Computed values

- ScTa3C4 (Cmmm): DFT-r2SCAN ratio of absorption cross-section to particle volume for a small sphere suspended in water at wavelengths of 400 to 700 nm 16 μm²/μm³, ratio of absorption cross-section to particle volume for a small sphere suspended in water at wavelengths of 700 to 1350 nm 11 μm²/μm³
- Y3Ag4Si4 (Immm): DFT-r2SCAN ratio of absorption cross-section to particle volume for a small sphere suspended in water at wavelengths of 400 to 700 nm 12 μm²/μm³, ratio of absorption cross-section to particle volume for a small sphere suspended in water at wavelengths of 700 to 1350 nm 5.5 μm²/μm³
- La3AuGa3Ge2 (P-62m): DFT-r2SCAN ratio of absorption cross-section to particle volume for a small sphere suspended in water at wavelengths of 400 to 700 nm 12 μm²/μm³, ratio of absorption cross-section to particle volume for a small sphere suspended in water at wavelengths of 700 to 1350 nm 3.8 μm²/μm³
- Cr2FeCo9 (P4/mmm): DFT-r2SCAN ratio of absorption cross-section to particle volume for a small sphere suspended in water at wavelengths of 400 to 700 nm 10 μm²/μm³, ratio of absorption cross-section to particle volume for a small sphere suspended in water at wavelengths of 700 to 1350 nm 3.1 μm²/μm³
- Mg2Ag2In (C2/c): DFT-r2SCAN ratio of absorption cross-section to particle volume for a small sphere suspended in water at wavelengths of 400 to 700 nm 9.0 μm²/μm³, ratio of absorption cross-section to particle volume for a small sphere suspended in water at wavelengths of 700 to 1350 nm 4.0 μm²/μm³
- TaFe4Co (F-43m): DFT-r2SCAN ratio of absorption cross-section to particle volume for a small sphere suspended in water at wavelengths of 400 to 700 nm 13 μm²/μm³, ratio of absorption cross-section to particle volume for a small sphere suspended in water at wavelengths of 700 to 1350 nm 3.7 μm²/μm³
- YMg2 (Fd-3m): DFT-r2SCAN ratio of absorption cross-section to particle volume for a small sphere suspended in water at wavelengths of 400 to 700 nm 23 μm²/μm³, ratio of absorption cross-section to particle volume for a small sphere suspended in water at wavelengths of 700 to 1350 nm 6.5 μm²/μm³
- Au2ZnAl2 (Pmmn): DFT-r2SCAN ratio of absorption cross-section to particle volume for a small sphere suspended in water at wavelengths of 400 to 700 nm 17 μm²/μm³, ratio of absorption cross-section to particle volume for a small sphere suspended in water at wavelengths of 700 to 1350 nm 4.5 μm²/μm³
- YAuGa (P63/mmc): DFT-r2SCAN ratio of absorption cross-section to particle volume for a small sphere suspended in water at wavelengths of 400 to 700 nm 24 μm²/μm³, ratio of absorption cross-section to particle volume for a small sphere suspended in water at wavelengths of 700 to 1350 nm 6.7 μm²/μm³
- CaCuAgIn (F-43m): DFT-r2SCAN ratio of absorption cross-section to particle volume for a small sphere suspended in water at wavelengths of 400 to 700 nm 31 μm²/μm³, ratio of absorption cross-section to particle volume for a small sphere suspended in water at wavelengths of 700 to 1350 nm 3.9 μm²/μm³
- Pd3Cu (Imm2): DFT-r2SCAN ratio of absorption cross-section to particle volume for a small sphere suspended in water at wavelengths of 400 to 700 nm 17 μm²/μm³, ratio of absorption cross-section to particle volume for a small sphere suspended in water at wavelengths of 700 to 1350 nm 4.2 μm²/μm³
- YSc4Pd5 (P4/mmm): DFT-r2SCAN ratio of absorption cross-section to particle volume for a small sphere suspended in water at wavelengths of 400 to 700 nm 32 μm²/μm³, ratio of absorption cross-section to particle volume for a small sphere suspended in water at wavelengths of 700 to 1350 nm 5.9 μm²/μm³
- ZrCo2Ni4 (I4/mmm): DFT-r2SCAN ratio of absorption cross-section to particle volume for a small sphere suspended in water at wavelengths of 400 to 700 nm 11 μm²/μm³, ratio of absorption cross-section to particle volume for a small sphere suspended in water at wavelengths of 700 to 1350 nm 3.7 μm²/μm³
- NiCu2Zn5 (I4/mmm): DFT-r2SCAN ratio of absorption cross-section to particle volume for a small sphere suspended in water at wavelengths of 400 to 700 nm 17 μm²/μm³, ratio of absorption cross-section to particle volume for a small sphere suspended in water at wavelengths of 700 to 1350 nm 3.6 μm²/μm³
- Sr2PtGa (R3m): r2SCAN+rVV10 ratio of absorption cross-section to particle volume for a small sphere suspended in water at wavelengths of 400 to 700 nm 43 μm²/μm³, ratio of absorption cross-section to particle volume for a small sphere suspended in water at wavelengths of 700 to 1350 nm 12 μm²/μm³
- SrNi4As3 (P4/mmm): DFT-r2SCAN ratio of absorption cross-section to particle volume for a small sphere suspended in water at wavelengths of 400 to 700 nm 29 μm²/μm³, ratio of absorption cross-section to particle volume for a small sphere suspended in water at wavelengths of 700 to 1350 nm 6.3 μm²/μm³